Simulation summary

Formula  Symmetry  Method  Remark  Net magnetic moment [μB/atom]
SnCo2BaN2  Pmmn, no. 59  r2SCAN  -  0.0
Al2ZnSrS5  P2_12_12, no. 18  r2SCAN  -  0.0
SrCdAlF7  Cmce  r2SCAN  -  0.0
AlAu  Cmcm, no. 63  r2SCAN  -  0.0
Pd3Mn2Li  P2/m, no. 10  r2SCAN  -  0.0
MgW2O6  Pmn21  r²SCAN+U  -  0.0
MgGeN2  R-3m  r2SCAN  -  0.0
CuFeO2F  P4/nmm  r²SCAN+U  -  0.0
Ga3Zr5Ac  Pbcm, no. 57  r2SCAN  the magnetic order is undecided  0.0
MnLa2BaO6  Cmc2_1, no. 36  r²SCAN+U  -  0.0
NiAlSb  R-3m  r²SCAN+rVV10  -  0.0
boric oxide-II  -  r²SCANh  -  0.0
CoBiYO6  P-1, no. 2  r²SCAN+U+rVV10  -  0.0
Co3RhSi2  Pmn21  r2SCAN  the magnetic order is undecided  0.2
CoBaTe3  P4mm, no. 99  r2SCAN  -  0.0
TiNi2BiO6  P2_12_12_1, no. 19  r²SCAN+U+rVV10  the magnetic order is undecided  0.2
Rh2InSb  Pmn21  r2SCAN  -  0.0
CuWF8  Pnma  r²SCAN+rVV10  the magnetic order is undecided  0.1
CrBiBPTe6  P-1, no. 2  r²SCAN+rVV10  the magnetic order is undecided  0.3
RuFeP3  Pmn2_1, no. 31  r²SCAN+rVV10  -  0.0
Be16Pd15Ru  Fm-3m, no. 225  r2SCAN  -  0.0
silver metasilicate  Aem2, no. 39  r2SCAN  -  0.0